DFT results

MACE-MPA-0+D3(BJ) (machine-learned potential) gives hexagonal Li3Sb in P63/mmc, #194 an E_f of -0.66 eV atom⁻¹.